Simulation summary

Q: What does harmonic transition-state theory on optB88-vdW//rev-vdW-DF2 give for the reaction MoH2(EtCp)2* → MoH2(cyclo[C(CH2CH2)CHCHCHCH])(EtCp)* + H* on Mo(110) precovered with 9.1 O per nm² (surface cell area 1.75 nm²) (remark: the same calculation in rev-vdW-DF2 missed its lab check on clean surfaces' barriers; an adsorbate's ring lies on the surface, and has nearly left its metal; may be too fast, as any rise to the separated fragments isn't counted)?
A: The log10 of the forward rate constant in s⁻¹ (200 °C) is 0.8, the log10 of the forward rate constant in s⁻¹ (300 °C) is 2.7 and the log10 of the forward rate constant in s⁻¹ (400 °C) is 4.0.

Task: estimate the harmonic transition-state theory on optB88-vdW//rev-vdW-DF2 result for the elementary step CHCHCCHCH* + O* → CHCHCCHC* + OH* on Rh(100) (remark: the same calculation in rev-vdW-DF2 missed its lab check on barriers).
Answer: log10 of the forward rate constant in s⁻¹ (200 °C, per site at unit coverages) 5.0, log10 of the forward rate constant in s⁻¹ (300 °C, per site at unit coverages) 6.3, log10 of the forward rate constant in s⁻¹ (400 °C, per site at unit coverages) 7.2 and log10 of the backward rate constant in s⁻¹ (300 °C, per site at unit coverages) 9.8

Q: What does harmonic transition-state theory on r2SCAN+rVV10//rev-vdW-DF2 give for the surface reaction HCOOH(ads) → HCO(ads) + OH(ads) on CH2CHCH2-covered Ir(111) (2.9 CH2CHCH2 per nm²) (surface cell area 1.03 nm²) (remark: the same calculation in rev-vdW-DF2 missed its lab check on clean surfaces' barriers)?
A: The log10 of the forward rate constant in s⁻¹ (200 °C) is 9.3, the log10 of the forward rate constant in s⁻¹ (300 °C) is 9.7, the log10 of the forward rate constant in s⁻¹ (400 °C) is 10.0 and the log10 of the backward rate constant in s⁻¹ (300 °C, per site at unit coverages) is 8.7.

Task: estimate the harmonic transition-state theory on RPBE//rev-vdW-DF2 result for the reaction Ru(hfac)2(CO)2* → Ru(hfac)2(CO)* + CO* on Ru(0001) precovered with 3.8 NH per nm² (1.59 nm² cell, hfac: hexafluoroacetylacetonate) (remark: may be too fast, as any rise to the separated fragments isn't counted; the reactant is unbound in this method, so this means little).
Answer: log10 of the forward rate constant in s⁻¹ (200 °C) 12.5, log10 of the forward rate constant in s⁻¹ (300 °C) 12.6 and log10 of the forward rate constant in s⁻¹ (400 °C) 12.6